Calculated properties

rock salt barium monoselenide, (001)-oriented surface, d_slab = 16.7 Å
functional: PBE0@PBE
calculated energy band gap: 3.49 eV
measured: bulk BaSe (NaCl structure, Fm-3m): band gap 3.42 eV (2 K, indirect, X-Gamma)

Ga6Al2In4As3Sb9 (Cm)
functional: r2SCAN
average nearest-neighbor distance around Al (CN = 4): 2.605 angstrom
average nearest-neighbor distance around In (CN = 4): 2.755 angstrom